V_O in a-In-Zn-O (In:Zn = 2:1), 168-atom sample no. 2, Fermi level at the conduction band minimum, against ½O2
functional: HSE06
remark: a learned potential made the glass; not checked against measurements
defect formation energy at the lowest-energy site, q = +2: 1.05 eV

H interstitial in 2:2:1 (In:Ga:Zn) amorphous In-Ga-Zn oxide, 168-atom sample no. 4, Fermi level at the conduction band minimum, against ½H2
functional: HSE06
remark: a learned potential made the glass; not checked against measurements; includes a lasting rearrangement of the glass
E_form at the most stable site (OH beside 2 trapped e⁻, q = -1): -0.74 eV

V_O in a-In-Zn-O (In:Zn = 5:1), 174-atom sample no. 4, Fermi level at the conduction band minimum, against ½O2
functional: HSE06
remark: a learned potential made the glass; not checked against measurements
defect formation energy at the lowest-energy site, q = +2: 1.03 eV
defect formation energy at the lowest-energy site, q = 0: 2.13 eV

interstitial H in amorphous In-Ga oxide (In:Ga = 3:1), 180-atom sample no. 1, Fermi level at the conduction band minimum, against ½H2
functional: HSE06 (relaxed in HSE06)
remark: a learned potential made the glass; not checked against measurements; includes a lasting rearrangement of the glass
E_form at the most stable site (OH beside 2 trapped e⁻, q = -1): -0.25 eV

amorphous gallium zinc oxide (Ga:Zn = 2:1 in atomic ratio) with interstitial hydrogen, 168-atom sample no. 6, Fermi level at the conduction band minimum, against ½H2
functional: HSE06
remark: a learned potential made the glass; not checked against measurements
defect formation energy at the lowest-energy site, q = +1: -0.23 eV
formation energy at the most stable site in charge state -1 (hydride only at charge -1): 0.45 eV

interstitial H in amorphous In-Ga oxide (In:Ga = 1:2), 180-atom sample no. 5, Fermi level at the conduction band minimum, against ½H2
functional: HSE06
remark: a learned potential made the glass; not checked against measurements
defect formation energy at the lowest-energy site, q = +1: -0.76 eV
formation energy at the most stable site in charge state -1 (hydride only at charge -1): 0.58 eV

H interstitial in 3:2:1 (In:Ga:Zn) amorphous In-Ga-Zn oxide, 174-atom sample no. 3, Fermi level at the conduction band minimum, against ½H2
functional: HSE06 (relaxed in HSE06)
remark: a learned potential made the glass; not checked against measurements; includes a lasting rearrangement of the glass
E_form at the most stable site (OH beside 2 trapped e⁻, q = -1): 0.61 eV

an O vacancy in amorphous Ga-Zn oxide (Ga:Zn = 1:5), 150-atom sample no. 1, Fermi level at the conduction band minimum, against ½O2
functional: r²SCAN
remark: a learned potential made the glass; not checked against measurements
defect formation energy at the lowest-energy site, q = 0: 3.03 eV

H interstitial in 10:1:1 (In:Ga:Zn) amorphous In-Ga-Zn oxide, 177-atom sample no. 1, Fermi level at the conduction band minimum, against ½H2
functional: r²SCAN
remark: a learned potential made the glass; not checked against measurements; the trap may ionise in a larger cell; includes a lasting rearrangement of the glass
E_form at the most stable site (OH beside 2 trapped e⁻, q = -1): 0.48 eV

an O vacancy in amorphous In-Ga-Zn oxide (In:Ga:Zn = 2:1:2), 161-atom sample no. 2, Fermi level at the conduction band minimum, against ½O2
functional: HISS
remark: a learned potential made the glass; not checked against measurements
defect formation energy at the lowest-energy site, q = +2: 2.68 eV
defect formation energy at the lowest-energy site, q = 0: 2.34 eV

H interstitial in 4:1:1 (In:Ga:Zn) amorphous In-Ga-Zn oxide, 174-atom sample no. 1, Fermi level at the conduction band minimum, against ½H2
functional: HSE06
remark: a learned potential made the glass; not checked against measurements; includes a lasting rearrangement of the glass
E_form at the most stable site (OH beside 2 trapped e⁻, q = -1): 0.28 eV

oxygen vacancy, low-density amorphous InGaZnO4, 5.24 g/cc, 168-atom sample no. 6, Fermi level at the conduction band minimum, against ½O2
functional: HISS
remark: a learned potential made the glass; not checked against measurements; corrected for the glass's own relaxation
defect formation energy at the lowest-energy site, q = +2: 3.45 eV

an O vacancy in amorphous In-Ga-Zn oxide (In:Ga:Zn = 5:1:6), 162-atom sample no. 2, Fermi level at the conduction band minimum, against ½O2
functional: HSE06
remark: a learned potential made the glass; not checked against measurements; corrected for the glass's own relaxation
defect formation energy at the lowest-energy site, q = +2: 1.45 eV

an O vacancy in amorphous In-Ga-Zn oxide (In:Ga:Zn = 2:1:3), mean over samples, Fermi level at the conduction band minimum, against ½O2
functional: DD-PBE0
remark: a learned potential made the glass; not checked against measurements
defect formation energy at the lowest-energy site, q = +2: 2.27 eV
defect formation energy at the lowest-energy site, q = 0: 2.51 eV

V_O in a-In-Ga-O (In:Ga = 1:5), mean over samples, Fermi level at the conduction band minimum, against ½O2
functional: HISS
remark: a learned potential made the glass; not checked against measurements
defect formation energy at the lowest-energy site, q = +2: 3.75 eV
defect formation energy at the lowest-energy site, q = 0: 3.08 eV

V_O defect in amorphous In-Ga-Zn oxide, In/Ga/Zn = 1/2/1, 171-atom sample no. 2, Fermi level at the conduction band minimum, against ½O2
functional: HSE06 (relaxed in HSE06)
remark: a learned potential made the glass; not checked against measurements
defect formation energy at the lowest-energy site, q = 0: 2.52 eV

H interstitial in 2:1:1 (In:Ga:Zn) amorphous In-Ga-Zn oxide, 171-atom sample no. 7, Fermi level at the conduction band minimum, against ½H2
functional: r²SCAN
remark: a learned potential made the glass; not checked against measurements
defect formation energy at the lowest-energy site, q = +1: -1.37 eV
formation energy at the most stable site in charge state -1 (hydride only at charge -1): 0.65 eV

V_O in a-In-Ga-O (In:Ga = 2:1), 180-atom sample no. 8, Fermi level at the conduction band minimum, against ½O2
functional: r²SCAN
remark: a learned potential made the glass; not checked against measurements
defect formation energy at the lowest-energy site, q = +2: 1.18 eV

H interstitial in 1:3:6 (In:Ga:Zn) amorphous In-Ga-Zn oxide, 154-atom sample no. 3, Fermi level at the conduction band minimum, against ½H2
functional: HSE06 (relaxed in HSE06)
remark: a learned potential made the glass; not checked against measurements
defect formation energy at the lowest-energy site, q = +1: -0.68 eV
formation energy at the most stable site in charge state -1 (hydride only at charge -1): 0.38 eV
E_form at the most stable site (OH beside 2 trapped e⁻, q = -1): 0.44 eV

H interstitial in 3:1:2 (In:Ga:Zn) amorphous In-Ga-Zn oxide, 168-atom sample no. 7, Fermi level at the conduction band minimum, against ½H2
functional: r²SCAN
remark: a learned potential made the glass; not checked against measurements
defect formation energy at the lowest-energy site, q = +1: -1.40 eV
formation energy at the most stable site in charge state -1 (hydride only at charge -1): 0.58 eV

interstitial H in amorphous Ga-Zn oxide (Ga:Zn = 1:2), 156-atom sample no. 2, Fermi level at the conduction band minimum, against ½H2
functional: HISS
remark: a learned potential made the glass; not checked against measurements
defect formation energy at the lowest-energy site, q = +1: -0.77 eV
formation energy at the most stable site in charge state -1 (hydride only at charge -1): -0.01 eV

H interstitial in 1:3:2 (In:Ga:Zn) amorphous In-Ga-Zn oxide, 168-atom sample no. 8, Fermi level at the conduction band minimum, against ½H2
functional: HSE06 (relaxed in HSE06)
remark: a learned potential made the glass; not checked against measurements; includes a lasting rearrangement of the glass
E_form at the most stable site (OH beside 2 trapped e⁻, q = -1): -0.68 eV

amorphous indium zinc oxide (In:Zn = 1:2 in atomic ratio) with interstitial hydrogen, 156-atom sample no. 3, Fermi level at the conduction band minimum, against ½H2
functional: DD-PBE0
remark: a learned potential made the glass; not checked against measurements; includes a lasting rearrangement of the glass
E_form at the most stable site (OH beside 2 trapped e⁻, q = -1): -0.42 eV

H interstitial in 3:1:2 (In:Sn:Zn) amorphous In-Sn-Zn oxide, 145-atom sample no. 1, Fermi level at the conduction band minimum, against ½H2
functional: DD-PBE0
remark: a learned potential made the glass; not checked against measurements; includes a lasting rearrangement of the glass
E_form at the most stable site (OH beside 2 trapped e⁻, q = -1): -0.34 eV

V_O in a-In-Zn-O (In:Zn = 1:5), 150-atom sample no. 5, Fermi level at the conduction band minimum, against ½O2
functional: HSE06 (relaxed in HSE06)
remark: a learned potential made the glass; not checked against measurements
defect formation energy at the lowest-energy site, q = +2: 2.15 eV
defect formation energy at the lowest-energy site, q = 0: 2.25 eV

interstitial H in amorphous Ga2O3, 180-atom sample no. 4, Fermi level at the conduction band minimum, against ½H2
functional: HSE06 (relaxed in HSE06)
remark: a learned potential made the glass; not checked against measurements; includes a lasting rearrangement of the glass
E_form at the most stable site (OH beside 2 trapped e⁻, q = -1): -0.25 eV

H interstitial in 4:1:1 (In:Ga:Sn) amorphous In-Ga-Sn oxide, 155-atom sample no. 1, Fermi level at the conduction band minimum, against ½H2
functional: HISS
remark: a learned potential made the glass; not checked against measurements
defect formation energy at the lowest-energy site, q = +1: -1.12 eV
formation energy at the most stable site in charge state -1 (hydride only at charge -1): 0.83 eV
E_form at the most stable site (OH beside 2 trapped e⁻, q = -1): -0.42 eV

interstitial H in amorphous In-Ga-Zn oxide (In:Ga:Zn = 4:2:3), 168-atom sample no. 6, Fermi level at the conduction band minimum, against ½H2
functional: HSE06 (relaxed in HSE06)
remark: a learned potential made the glass; not checked against measurements
defect formation energy at the lowest-energy site, q = +1: -1.05 eV
formation energy at the most stable site in charge state -1 (hydride only at charge -1): 0.68 eV

H interstitial in 5:1:3 (In:Ga:Zn) amorphous In-Ga-Zn oxide, mean over samples, Fermi level at the conduction band minimum, against ½H2
functional: HSE06
remark: a learned potential made the glass; not checked against measurements
defect formation energy at the lowest-energy site, q = +1: -1.49 eV
formation energy at the most stable site in charge state -1 (hydride only at charge -1): 0.87 eV

an O vacancy in amorphous In2O3, 180-atom sample no. 7, Fermi level at the conduction band minimum, against ½O2
functional: HISS
remark: a learned potential made the glass; not checked against measurements
defect formation energy at the lowest-energy site, q = +2: 2.08 eV
defect formation energy at the lowest-energy site, q = 0: 2.38 eV

H interstitial in 2:3:1 (In:Ga:Zn) amorphous In-Ga-Zn oxide, 174-atom sample no. 1, Fermi level at the conduction band minimum, against ½H2
functional: HISS
remark: a learned potential made the glass; not checked against measurements
defect formation energy at the lowest-energy site, q = +1: -0.49 eV
formation energy at the most stable site in charge state -1 (hydride only at charge -1): 0.55 eV

V_O in a-In-Ga-O (In:Ga = 1:1), 180-atom sample no. 6, Fermi level at the conduction band minimum, against ½O2
functional: r²SCAN
remark: a learned potential made the glass; not checked against measurements
defect formation energy at the lowest-energy site, q = +2: 1.96 eV
defect formation energy at the lowest-energy site, q = 0: 2.85 eV